Computed values

formula	space group	method	ΔEf [eV per atom]
W2Ni8Pt	C2/m	r²SCAN	-0.05
trigonal ordered Ba0.5Ca0.5SO4	No. 164	r²SCAN	-2.38
tetragonal Sr2MgCu4Si3	No. 115	r²SCAN	-0.29
orthorhombic SrAu5Sb2	No. 71	r²SCAN	-0.33
orthorhombic Pd5AuSn4	No. 71	r²SCAN	-0.37
trigonal Rb3Na2HgF9	No. 164	r²SCAN	-2.35
Na2USnTe4	P2/m	r²SCAN+rVV10	-0.90
tetragonal Ca5Au2Sn	No. 140	r²SCAN	-0.74
tetragonal AgSb2As	No. 99	r²SCAN	0.13
monoclinic La4Sb3N2	No. 12	r²SCAN+rVV10	-1.34
rhombohedral Cs2NaOs3O12	No. 166	r²SCAN	-1.35
tetragonal SrNi2Sn2O7	No. 139	r²SCAN+U	-1.90
La3Y	P-6m2	r²SCAN	-0.01
rhombohedral Bi2CuUS6	No. 146	r²SCAN+rVV10	-0.76
cubic V6NiGa	No. 200	r²SCAN	-0.19
tetragonal Ca5Au2Cd	No. 140	r²SCAN	-0.60
tetragonal Sr2Cu4GaSi3	No. 115	r²SCAN	-0.33
rhombohedral RbCd4As3	No. 166	r²SCAN+rVV10	-0.33
monoclinic La6Ge3TeS2	No. 12	r²SCAN+rVV10	-1.62
orthorhombic IrBi2	No. 58	r²SCAN+rVV10	-0.03
tetragonal ZnGa2Se4	No. 111	r²SCAN	-0.76
monoclinic ordered Cs0.5Rb0.5SeH	No. 6	r²SCAN+rVV10	-0.83
rhombohedral La2Pd17	No. 166	r²SCAN	-0.36
monoclinic RhAu2Zn8	No. 12	r²SCAN	-0.20
tetragonal CaPdGa2Ge	No. 107	r²SCAN	-0.64
cubic Th3Ni3Sn4	No. 220	r²SCAN	-0.64
LaIrPtSn2	P4/nmm	r²SCAN	-0.82
orthorhombic Ba2PtAu3	No. 25	r²SCAN	-0.79
MoGa5	R-3c	r²SCAN	-0.04
UGeMoO6	P42nm	r²SCAN+U	-2.50
Li3Ir2H9	P63/mmc	r²SCAN	-0.35
trigonal Rh3Sn2	No. 164	r²SCAN	-0.35